sublimation 1/2 Ga2(C2H6NO)2(Me)4(s) → GaC4H12NO(g) (C2H6NO has SMILES CN(C)[O-]), P21/c molecular crystal with 2 formula units in the primitive unit cell
functional: PBE0-D4//rev-vdW-DF2
remark: the same calculation in rev-vdW-DF2 missed its lab check on differences between like compounds
E$_{sub}$ (no ZPE or thermal corrections): 132.8 kJ mol⁻¹
sublimation enthalpy ΔH$_{sub}$ at 298 K: 124.7 kJ mol⁻¹

solid Nb(dmamp)2(NtBu)Cl, molecular crystal, P21/c symmetry, primitive-cell Z = 4, hypothetical structure with the Ta analogue as template
functional: r2SCAN+rVV10//rev-vdW-DF2
remark: the same calculation in rev-vdW-DF2 missed its lab check on differences between like compounds
E$_{sub}$ (no ZPE or thermal corrections): 128.2 kJ mol⁻¹
molar enthalpy of sublimation at T = 298 K, taken as the electronic sublimation energy minus 2RT: 123.2 kJ mol⁻¹

solid Ni(C8H17N4)2 (C8H17N4 has SMILES CN(C)N=CC=N[N-]C(C)(C)C), P-1 molecular crystal with 2 formula units in the primitive unit cell
functional: PBE0-D4//rev-vdW-DF2
remark: the same calculation in rev-vdW-DF2 missed its lab check on differences between like compounds
E$_{sub}$ (no ZPE or thermal corrections): 116.1 kJ mol⁻¹
molar enthalpy of sublimation at T = 298 K, taken as the electronic sublimation energy minus 2RT: 111.2 kJ mol⁻¹
D4 contribution to ΔE$_{sub}$ (static): 130.8 kJ mol⁻¹

solid Ga(CH2tBu)2(acac) (CH2tBu has SMILES CC(C)(C)[CH2-]), molecular crystal, P-1 symmetry, primitive-cell Z = 2, hypothetical structure with the In analogue as template
functional: r2SCAN-D4//rev-vdW-DF2
remark: the same calculation in rev-vdW-DF2 missed its lab check on differences between like compounds
E$_{sub}$ (no ZPE or thermal corrections): 99.3 kJ mol⁻¹
molar enthalpy of sublimation at T = 298 K, taken as the electronic sublimation energy minus 2RT: 94.3 kJ mol⁻¹
D4 contribution to ΔE$_{sub}$ (static): 68.5 kJ mol⁻¹